Crystal & Case & Method & Remark & Result \\
\hline
single Pd atom on free-standing monolayer 1H-MoSe$_2$ with a V_MoSe6 vacancy complex (one Mo and its six Se neighbours missing) & - & r2SCAN+rVV10 & this method missed its lab check; includes a lasting relaxation of the sheet; the empty opening is metastable & adsorption energy at the most stable site, relative to the isolated atom (positive = bound) 5.43 eV; energy at the penetration transition state, referenced to the free atom -4.67 eV; energy at the most stable site relative to bulk Pd -0.99 eV; energy change on moving one Pd atom from the bulk to the transition state for crossing the sheet -0.23 eV; energy of the most strongly bound site measured from the adatom state on the pristine sheet -2.94 eV; energy change from an adatom on the pristine sheet to the transition state for crossing the sheet -2.18 eV \\
wet-etch step in which HBr in water breaks the In-Sb bond of the InSb cluster model InCl$_2$(H$_2$O)-SbH$_2$ & reactants plus 3 explicit H2O, preformed etchant complex conc. 1 M, incoming group attaches to the metal first & ωB97M-V/C-PCM//B3LYP-D4 & this method missed its lab check; includes the metal's uptake of water; the metal may hold too few waters & ΔG$_{RC}$ relative to isolated reactants (T = 25 °C) 35.6 kJ mol⁻¹; Gibbs energy of activation Δ‡G for TS1 measured from the isolated reactants (formation of the In-Br bond, 25 °C) 29.8 kJ mol⁻¹; relative Gibbs energy of intermediate 1 (bond intact, new group other than H2O on the metal center, 25 °C, separated reactants = 0) -5.4 kJ mol⁻¹; Gibbs free energy change from the isolated reactants to the second transition state (hydrogen transfer) at 25 °C 82.3 kJ mol⁻¹; relative free energy of the bond-intact second intermediate bearing a new non-aqua ligand on the metal (25 °C, sum of isolated reactants set to zero) 15.5 kJ mol⁻¹; TS3 free energy vs. free reactants (In-Sb bond rupture, 25 °C) 16.2 kJ mol⁻¹ \\
vacancy of Zr in free-standing monolayer ZrNCl (β) & - & dielectric-dependent range-separated hybrid r2SCAN & such values missed their lab check & (+2/+1) thermodynamic transition level above the valence band edge 0.95 eV; (+2/+1) thermodynamic transition level below the conduction band edge 2.93 eV; (+2/+1) transition level referenced to vacuum -7.02 eV; (+1/0) thermodynamic transition level above the valence band edge 1.52 eV; (+1/0) thermodynamic transition level below the conduction band edge 2.36 eV; (+1/0) transition level referenced to vacuum -6.45 eV \\
gas-phase dissociative electron attachment e⁻ + GaCl(OEt) → GaCl⁻ + OEt & - & PBE0-D3(BJ)//ωB97X-D3(BJ) & not checked against measurements; a structure keeps a stray imaginary mode & 0 K thermochemical limit for the reaction 1.11 eV \\
gas-phase EI fragmentation pathway SeCl$_3$ + e⁻ → SeCl$_2$ + Cl⁺ + 2e⁻ & - & ωB97M-V//ωB97X-D3(BJ) & not checked against measurements & 0 K thermochemical limit for the reaction 14.00 eV \\
the reaction Al(CH3)I* → Al(CH3)* + I* on Al-terminated Al3Ti(110) & - & rev-vdW-DF2 & - & Al–I distance in the transition state, breaking bond 3.19 Å; magnitude of the TS imaginary frequency with the slab atoms held fixed 24 cm^-1; net Bader charge on the adsorbate in the activated complex -0.60 e; ZPE difference between transition state and initial state 0.00 eV \\
elementary step SiHI$_3$* → SiHI$_2$* + I* on Si-terminated MoSi$_2$(10-11) (hexagonal phase) & - & rev-vdW-DF2 & the saddle is mainly another motion than the bond's breaking; further bonds break past the saddle & Si–I distance in the transition state, breaking bond 2.49 Å; magnitude of the TS imaginary frequency with the slab atoms held fixed 153 cm^-1; net Bader charge on the adsorbate in the activated complex -0.13 e; ZPE difference between transition state and initial state -0.07 eV \\
aqueous reaction between HF and Si(OH)$_3$-CH$_2$SiH$_3$ (a cluster analogue of SiC or SiCO) that breaks the Si–C linkage & 1 further explicit water, etchant at 1 mol/L, dissociative path & DLPNO-CCSD(T)/CBS//B3LYP-D4 plus ωB97M-V/SMD solvation & this method missed its lab check & largest free energy barrier at 25 °C measured from the reactants or any preceding minimum 175.3 kJ mol⁻¹; base-10 logarithm of the per-bond Eyring rate in s⁻¹ at 25 °C and an etchant concentration of 1 mol L⁻¹ -17.9 \\